Computed values

At the LDA level, Cu₂MoTi₅ (I4/mmm) shows a density of states within about 0.4 eV of the Fermi energy of 1.335 states/eV per atom.
At the HSE06 level, a S-on-O substitution (4-fold site) in LaMoO₄ (C2/c) (1 out of 16) shows a density of states within about 0.4 eV of the Fermi energy of 0.003 states/eV per atom, a total magnetic moment per cell of 4 μ_B and a largest local spin magnetic moment μ_spin of 0.535 μ_B.
At the HSE06+D3(BJ) level, Hf₂S₈SnTa (P3m1) shows a density of states within about 0.4 eV of the Fermi energy of 0.153 states/eV per atom.
According to PBEsol, a Fe-on-Ru substitution in Co₇RuTa₃Ti (R3m) (1 out of 4) has a density of states within about 0.4 eV of the Fermi energy of 1.396 states/eV per atom, a spin polarization near E_F of -8.37 % and a largest local spin magnetic moment μ_spin of 1.095 μ_B.
According to LDA, Mo₃Zn (Pm-3n) has a density of states within about 0.4 eV of the Fermi energy of 0.702 states/eV per atom.
According to HISS, a Zr-on-Y substitution (site 1 of 3) in Rh₃Y₇ (P6₃mc) (1 out of 28) has a density of states within about 0.4 eV of the Fermi energy of 0.872 states/eV per atom.
At the rev-vdW-DF2 level, Cu₂Pd₇ (P-31m) shows a density of states within about 0.4 eV of the Fermi energy of 1.386 states/eV per atom.
According to r²SCAN, a Bi-on-Ge substitution (site 2 of 3) in Ca₂Ge₄PdPt₃ (C222) (1 out of 12) has a density of states within about 0.4 eV of the Fermi energy of 0.446 states/eV per atom.